DFT results

DFT-HSE06 predicts that a (10-11) film of Ba4Au3 (about 9 Å thick, with La for the outermost Ba) has a DOS within ~0.2 eV of EF of 0.750 states/eV per atom.

OFR2 gives a neutral Al-on-Mg antisite defect (next to 1 Al, 3 Mg and 12 Zn) in AlZn8Mg3 [#8] (36-atom simulation cell) a DOS within ~0.4 eV of EF of 0.297 states/eV per atom.

DFT-HSE06 gives Bi8CdAg3S15 [#1] (two solute atoms near each other) (remark: doubtful: it includes the strain energy of another functional's geometry) an E_int of the pair (< 0 for attraction) of 0.106 eV.

DFT-r2SCAN predicts that W-site Ag in MnP-type WP [#62] (substituted fraction x = 1/16) has a substitutional energy of 2.2 eV.

vdW-DF2 gives Ta-site Re in beta-TaLi3O4 (substituted fraction x = 1/4) (remark: doubtful: it includes the strain energy of another functional's geometry) a substitutional energy of 6.0 eV.

HSEsol gives Sc8P4SeS3 [#42] a DOS within ~0.4 eV of EF of 0.294 states/eV per atom.

DFT-r2SCAN predicts that SnSi3C2Ge2(110) [#42] (thickness t = 12.3 Å) has an electron affinity χ of 4.5 eV.

DFT-PBEsol gives Bi2Pd4Ca [#136] a theoretical energy band gap of 0.0 eV.